## N2O(a) → N2(a) + O(a) on the Rh(111) surface with a preadsorbed oxygen density of 9.9 atoms/nm², supercell area of 1.01 nm²
RPBE//rev-vdW-DF2 results
remark: the barrier may be far too high, as the path may not begin at the reactant's lowest pose; the layer rearranges into a higher form than its reference, and a lower one may exist; the search may have missed a lower arrangement of the layer; the reactant is unbound in this method, so this means little
activation barrier from the adsorbed reactant: 1.65 eV

## reaction MoCp(CO)2(NO)* → Mo(CO)2(NO)* + (Cp)* on Mo(110) precovered with 9.1 NH per nm², supercell area of 1.75 nm²
RPBE//rev-vdW-DF2 results
remark: the layer has a lower arrangement that the search missed; the layer rearranges into a higher form than its reference, and a lower one may exist; a lower path may have been missed; DFT didn't follow the whole path
activation barrier from the adsorbed reactant: 4.17 eV
energy of the transition state relative to the gas-phase reactant: 2.01 eV

## reaction Ir(acac)(CO)2* → Ir(CO)2* + acac* on Ir(111) precovered with 5.6 NH per nm², 1.61 nm² cell, acac: acetylacetonate
RPBE//rev-vdW-DF2 results
remark: the layer has a lower arrangement that the search missed; the barrier may be far too high, as the path may not begin at the reactant's lowest pose; the layer rearranges into a higher form than its reference, and a lower one may exist; the search may have missed a lower arrangement of the layer; DFT didn't follow the whole path
activation barrier from the adsorbed reactant: 2.18 eV
energy of the transition state relative to the gas-phase reactant: 2.09 eV
energy of the transition state less that on the clean surface, both relative to the gas: 1.59 eV

## the reaction Ru(chd)(CO)3* → Ru(cyclo[CH2CHCHCHCHCH])(CO)3* + H* on Ru(10-15), chd: 1,3-cyclohexadiene
rev-vdW-DF2 results
remark: this method missed its lab check; the barrier may be far too high, as the path may not begin at the reactant's lowest pose; it probably has a faster way to split
activation barrier from the adsorbed reactant: 1.16 eV